Calculated properties

N₃Sc₂Ti(001) surface (space group I4/mmm)
functional: r²SCAN
remark: on (001), N next to Sc, H to N
E_ads(dissociated NH₃, adjacent fragments, r2SCAN): 0.01 eV

Ni2ZnSb (space group Fm-3m), (111) surface, no spin
functional: r²SCAN
E_vac − E_F: 4.81 eV